Task: estimate the SevenNet-l3i5 (machine-learned potential) result for Cu$_2$Ag$_3$ (space group Immm, No. 71) (lattice fixed to that of Au$_2$Ag$_3$) (remark: without LO-TO splitting).
Answer: highest Γ-point phonon frequency 124 cm-1

Q: What does HSE06 give for ZrSiNbN3 (space group P3m1)?
A: The bulk elastic modulus is 290 GPa.